Computed values

At the DFT (r2SCAN) level, In4Al4P7As (space group P2) shows a lattice constant a of 5.705 Å, a lattice constant b of 5.718 Å and a lattice constant c of 11.39 Å.
According to DFT (LDA), the point defect O_S in Ti₇As₂S₂ (space group Imm2) (1 in 6) has a density of states within about 0.4 eV of the Fermi level of 0.700 states/eV per atom.
At the r2SCANh level, the point defect Bi_S (site 2 of 6) in Mg₃Cd₄S₆Se (space group Cm) (1 in 12) shows a theoretical widest gap near the Fermi level of 1.092 eV, a theoretical gap between filled and empty levels of 1.092 eV, a net spin moment of the cell of 1 μB and a largest spin moment on one atom of 0.344 μB.
At the DD-r2SCANH level, Sn₂OF₅ (space group C2/m) shows a theoretical widest gap near the Fermi level of 5.032 eV and a theoretical gap between filled and empty levels of 5.032 eV.